{"formula": "MgAl₂O₄", "sg": "#63", "case": "N incorporated on the O sublattice (NO), Wyckoff position 4a (0, 0, 0)", "xc": "HSE", "remark": "further charges may be stable", "acceptor level (−/0) above Ev [eV]": 2.20, "acceptor level (−/0) below Ec [eV]": 4.92}